{"formula": "cubic InAs (110)/cubic antiperovskite Sr3BiN (110)", "xc": "r2SCAN+rVV10 with HSE06 band edges", "valence offset (film less substrate) [eV]": -1.06, "conduction offset (film less substrate) [eV]": -1.50}
{"formula": "tetragonal Sr2TiO4 (001)/orthorhombic SiS2 (110) interface, lattice match 2", "xc": "r2SCAN+rVV10", "work of separation [J/m²]": 0.239, "shortest distance across [Å]": 3.14, "interface dipole [eV]": -0.112}
{"formula": "cubic ZnS (110)/monoclinic GdNbO4 (010) interface", "xc": "r2SCAN+rVV10", "work of separation [J/m²]": 0.554, "shortest distance across [Å]": 2.06, "interface dipole [eV]": 0.756}
{"formula": "titanium telluride TiTe5", "sg": "Cmcm, no. 63", "xc": "r2SCAN+rVV10", "energy of formation [eV/atom]": -0.41}
{"formula": "α-Al (100)/orthorhombic OsAs2 (101) interface", "xc": "r2SCAN+rVV10", "shortest distance across [Å]": 2.45, "interface dipole [eV]": -0.416}
{"formula": "Y (0001)/1L Sb2Te3 junction", "xc": "r2SCAN+rVV10 with HSE06 band edges", "remark": "the sheet didn't stay whole; this method failed a lab check: a barrier's change between two contacts, against spectra", "electron barrier [eV]": 0.0997, "hole barrier [eV]": 0.634}
{"formula": "Ge (100)/Nb5Si3 interface", "xc": "r²SCAN", "interface energy [J/m²]": 1.23}
{"formula": "cubic MgAu (110)/cubic TaN (100) interface, lattice match 2", "xc": "r2SCAN+rVV10", "work of separation [J/m²]": 1.66, "shortest distance across [Å]": 2.49, "contact potential [eV]": 1.12}
{"formula": "InS (indium monosulfide)", "sg": "Pnnm, no. 58", "xc": "r²SCAN", "bulk modulus [GPa]": 27}
{"formula": "InSe (0001) [P63/mmc]/cubic SrF2 (111)", "xc": "r2SCAN+rVV10 with HSE06 band edges", "valence offset (film less substrate) [eV]": 3.56, "conduction offset (film less substrate) [eV]": -4.39}
{"formula": "α-Ta (110)/cubic InP (110) interface", "xc": "r2SCAN+rVV10", "remark": "this method failed a lab check: work of separation", "work of separation [J/m²]": 2.89}
{"formula": "cubic CdSe (110)/cubic La2Hf2O7 (110) interface", "xc": "r2SCAN+rVV10", "work of separation [J/m²]": 0.499, "shortest distance across [Å]": 2.19, "interface dipole [eV]": 0.958}